crystal	symmetry	theory	remark	bulk modulus B [GPa]	experimental value
RhV₄	#12	PBEsol	-	226	-
Ni₅Pd₇	#12	MACE-MPA-0 (machine-learned potential)	-	169	-
Sr2In2Al	C2/m	MACE-MPA-0 (machine-learned potential)	-	31	-
Zn₃Sr₂BaO₆	#5	HSE06	-	96	-
Zn₂Cd₃Se₃S₂	#8	PET-OMat-S (machine-learned potential)	-	51	-
Mg₃HgTe₄	#25	r²SCAN	-	38	-
Rh₂K₂Se₃S	#8	PET-OMat-S (machine-learned potential)	-	53	-
CuCo2As2O8	P-1	CHGNet 0.3.0 (machine-learned potential)	-	51	-
BiAu₆In₃Sb₂	#8	SevenNet-l3i5 (machine-learned potential)	-	71	-
AlCo₄W	#164	MACE-MPA-0 (machine-learned potential)	-	199	-
V2PdNi	Cmmm	PBEsol	-	225	-
CdFrP	#129	PET-MAD-S 1.6+D3(BJ) (machine-learned potential)	-	32	-
Sr₂RbCsCl₆	#65	r²SCAN	-	23	-
Al₄CuIr₃	#123	PBEsol	-	211	-
MgSi₂O₅	#63	PBEsol	-	173	-
Al₄Co₃FeMn₄	#107	r²SCAN	doubtful: it relaxed to a cell whose proportions differ from the given one's by over 8%	109	-
Ni₄Ru₃CoSi₄	#6	PBEsol	-	252	-
CrCo5	C2/m	MACE-MPA-0 (machine-learned potential)	-	211	-
Hf2ZrTiIr8Zn4	Imm2	MACE-MPA-0 (machine-learned potential)	-	172	-
Ti₃YO₆	#146	PBEsol	-	199	-
AlCu₂Co₃Ni₆	#71	EAM (force field)	-	151	-
InAgCa₂Se₄	#121	r²SCAN	-	40	-
HfGeO₄	#141	PBEsol	-	217	HfGeO4 (I41/a): bulk modulus 242 GPa
K₂RbBr₃	#1	HSE06	-	13	-
MoV₃	#63	PET-OMat-S (machine-learned potential)	-	191	-
ZnPd₅	#12	PBEsol	-	192	-
Mg₂KCsSbAs	#44	BEEF-vdW	-	17	-
Au₆PdCo₂	#12	PBEsol	-	181	-
PtPdV6SiGe3	Pm	PET-OMat-S (machine-learned potential)	-	166	-
CoPdPt2Cu10	Pm	MACE-MPA-0 (machine-learned potential)	-	156	-
Mg₄SiGe	#123	PBEsol	-	55	-
La3Pd	Pnma	PBEsol	-	39	-